When AsSeCl (P3m1) is calculated with PBEsol+D3, the bulk modulus is 41 GPa.

When Pd<sub>2</sub>Rh<sub>9</sub>Ir<sub>3</sub>Cr<sub>2</sub> (Fmm2) is calculated with PET-OMat-S (machine-learned potential), the bulk modulus is 238 GPa.

When Sn<sub>4</sub>GeSSe<sub>9</sub> (Cm) is calculated with rVV10, the bulk modulus is 35 GPa.

When NbTeSeI<sub>2</sub> (C2/m) is calculated with MACE-MPA-0+D3(BJ) (machine-learned potential), the bulk modulus is 30 GPa.

We ran MACE-MPA-0 (machine-learned potential) on V<sub>3</sub>Mn<sub>3</sub>Si<sub>2</sub> (Pn-3m) and found that its bulk modulus is 175 GPa.

We ran GGA-PBEsol on ZrY<sub>5</sub>N<sub>6</sub> (C2/m) and found that its bulk modulus is 187 GPa.

We ran PET-OMAD-S+D3(BJ) (machine-learned potential) on Ga<sub>2</sub>In<sub>2</sub>TeSe<sub>2</sub>S (Pm) and found that its bulk modulus is 34 GPa.

We ran r²SCAN on Pb<sub>4</sub>SeTe<sub>2</sub>S (Cmmm) and found that its bulk modulus is 47 GPa.

We ran GGA-PBEsol on tungsten and found that its bulk modulus is 324 GPa. Experimentally, it has a bulk modulus of 308 GPa (bcc).

When Ca<sub>2</sub>PoTe (P4/mmm) is calculated with HSE06 (remark: doubtful: the differences between the cells may be largely numerical noise or rounding), the bulk modulus is 37 GPa.

When HgMg<sub>3</sub>Te<sub>2</sub>Se<sub>2</sub> (Cmm2) is calculated with HSE06, the bulk modulus is 43 GPa.

We ran GGA-PBEsol on Y4InSnC2 (P-6m2) and found that its bulk modulus is 77 GPa.

We ran rigid-ion Morse (force field) on Mg2SiO4 (P-3m1) and found that its bulk modulus is 114 GPa. Experimentally, Mg2SiO4 (forsterite, Pnma) has a bulk modulus of 129.5 GPa.

We ran GGA-PBEsol on PdRh<sub>2</sub>Ti<sub>3</sub> (P4/mmm) and found that its bulk modulus is 194 GPa.

When AlZn<sub>7</sub>Ba<sub>2</sub> (P-4m2) is calculated with GGA-PBEsol, the bulk modulus is 50 GPa.

We ran MACE-MPA-0 (machine-learned potential) on ZnCu<sub>2</sub>IrSc<sub>4</sub> (R-3m) and found that its bulk modulus is 93 GPa.